Computed values

Within HSE, Rh5Cd [P4/mmm] is found to have a computed E_gap of 0.00 eV.
Within r²SCAN, FeMn3B2 [Fmm2] (+1% biaxial strain in the (001) plane) is found to have a computed E_gap of 0.00 eV.
Within GGA-PBEsol, BaSrAu2P2 [P-3m1] is found to have a computed E_gap of 0.00 eV.
Within r²SCAN, O₆Sc₂SnZn [#146] (+2% uniaxial deformation along [0001], cell otherwise fixed) is found to have a computed E_gap of 3.67 eV.